Calculated properties

| Compound | Symmetry | Method | Result |
|---|---|---|---|
| NaZn2GaO4 | I-42m | r2SCAN, averaged at 300 K | average hole effective mass 1.48 m₀ |
| TlHS | Cmc21 | r2SCAN, averaged at 300 K | average hole effective mass 0.49 m₀ |
| InSeI (indium selenoiodide) | R3m, #160 | a calculation of effective masses (r2SCAN on HSE06+D3's structure, without spin-orbit coupling) | average hole effective mass 1.17 m₀; DOS effective mass of electrons mde 0.17 m₀; minimum directional electron effective mass 0.16 m₀; m*e along the heaviest axis 0.21 m₀; energy of the next band above the CBM at the same k-point, relative to the CBM 4.06 eV; valence-band DOS effective mass 2.61 m₀ |
| Ga4P4Se3S13 | P1 | r2SCAN+rVV10, averaged at 300 K | average hole effective mass 1.27 m₀ |
| AgBiS2 | Fd-3m | r2SCAN+rVV10, averaged at 300 K | average hole effective mass 0.44 m₀ |
| GeCl2 (germanium dichloride) | Pnma, #62 | r2SCAN, averaged at 300 K | average hole effective mass 2.29 m₀ |
| LuCuSeS | P2_1/m, #11 | r2SCAN+D4, averaged at 300 K | average hole effective mass 0.87 m₀ |
| rutile germanium dioxide | - | r2SCAN, averaged at 300 K | average hole effective mass 1.39 m₀ |
| delafossite cuprous ferrite | R-3m, #166 | r2SCAN+U, averaged at 300 K | average hole effective mass 3.63 m₀ |
| CaLu2Po4 | Imma, #74 | r2SCAN+rVV10, averaged at 300 K | average hole effective mass 0.43 m₀ |
| Cs2Sn2O3 | R-3m, #166 | r2SCAN+rVV10, averaged at 300 K | average hole effective mass 0.27 m₀ |
| Ba2ZnMoO6 | Fm-3m | a calculation of effective masses (r2SCAN on HSE06's structure, without spin-orbit coupling) | average hole effective mass 1.03 m₀; DOS effective mass of electrons mde 3.38 m₀; minimum directional electron effective mass 1.59 m₀; m*e along the heaviest axis 1.59 m₀; energy of the next band above the CBM at the same k-point, relative to the CBM 0.90 eV; valence-band DOS effective mass 9.64 m₀ |